monoclinic ordered InSe0.75S0.25 [Pm, monoclinic], freestanding sheet, 2 layers by r²SCAN+rVV10 (remark: doubtful) -> IP 6.0 eV
rhombohedral AgAuCd2Sb2(11-20) [R3m, rhombohedral], 4.7 Å film by GGA-PBE -> E_surf 0.3 J m-2
B1 indium nitride(001), 7.0 Å film by revPBE (remark: doubtful: it includes the strain energy of another functional's geometry) -> E_surf 0.5 J m-2
PdAuSn8 [C222], (010) surface, 11.7 Å film by GGA-PBEsol -> DOS near EF (about ±0.2 eV) 0.452 states/eV per atom
WGeSi, (100)-oriented slab, about 8 Å thick, with Pd for the outermost Ge by GGA-PBEsol -> DOS near EF (about ±0.2 eV) 0.702 states/eV per atom
tetragonal In2AlSb3(100) [I-4m2, tetragonal], 9.1 Å film by PBE+D3(BJ) -> IP 4.5 eV
rutile iridium oxide, O_i (q = 0) defect, 24-atom cell, Ir-rich by PET-OMAD-S (machine-learned potential) -> E_f 4.6 eV
orthorhombic CrZn2Te3 [Imm2, orthorhombic] by revPBE -> DOS near EF (about ±0.2 eV) 0.421 states/eV per atom, spin polarization near the Fermi level 100 %, max. atomic spin moment ms 3.402 Bohr magnetons
orthorhombic lithium bismuthide [Immm, orthorhombic] by GGA-PBEsol (remark: doubtful) -> static dielectric constant κ 25
ScGa2AlO6 [R3] by GGA-PBE -> cell volume per atom 10 Å³/atom
Sn2Si4C5Ge [Pm] by revTPSS -> computed energy gap 0.0 eV
Au2AgSn [Cmcm], (001) surface, 7.4 Å film by r²SCAN+D3(BJ) -> work function Φ 4.6 eV
trigonal ordered MoS1.25Se0.75 [P3m1, trigonal], As_Se defect (site 3 of 3), 1 in 9 by PBE+D3(BJ) -> a-axis length 3.201 angstrom, cell length c 24.34 angstrom, mean distance between the dopant and its 3 nearest neighbours 2.541 angstrom, relative change in mean atomic volume -0.851 %
monoclinic ordered K0.5Na1.5Ag4S3 [Cm, monoclinic] by rSCAN (remark: doubtful: it includes the strain energy of another functional's geometry) -> formation energy per atom -0.5 eV per atom
orthorhombic WMo2(010) [Fmmm, orthorhombic], 4.4 Å film by DFT-LDA -> work function Φ 4.7 eV
ordered Al0.875Ga0.125Te0.25Se0.25S0.5, freestanding sheet by GGA-PBE -> formation energy per atom -0.7 eV per atom
NaTl-type LiCd, Hg_Cd defect, 6.25% Hg by GGA-PBEsol -> DOS near EF (about ±0.4 eV) 0.330 states/eV per atom
monoclinic InGaO3 [C2/m], (001) surface, 17.7 Å film by GGA-PBEsol -> IP 6.5 eV
MnP-type NiSi [Pnma], (100) surface, 7.7 Å film by GGA-PBEsol -> work function Φ 4.9 eV [experiment: NiSi (Pnma): work function = 4.82 eV]
SnSi7 [P-4m2], neutral Sn-on-Si antisite (site 2 of 4), 32-atom cell by GGA-PBE -> computed highest occupied to lowest unoccupied eigenvalue gap 0.031 eV
tetragonal In2GaAs3 [I-4m2, tetragonal], V_As (q = 0) defect (next to 4 In), 30-atom cell by rev-vdW-DF2 -> computed highest occupied to lowest unoccupied eigenvalue gap 0.000 eV
nickel diphosphide, (001)-oriented slab, about 14 Å thick by GGA-PBEsol -> a-axis length 5.396 angstrom, b-axis length 5.396 angstrom, average nearest-neighbour interatomic distance 2.180 angstrom, height difference Δz between the highest and lowest atoms 11.46 angstrom
rhombohedral Bi2SeTe2 [R3m, rhombohedral], freestanding sheet, 2 layers by optB88-vdW (remark: doubtful) -> electron affinity χ 5.4 eV
orthorhombic RuNi2Si6(001) [Immm, orthorhombic], 11.6 Å film by r²SCAN -> DOS near EF (about ±0.2 eV) 0.346 states/eV per atom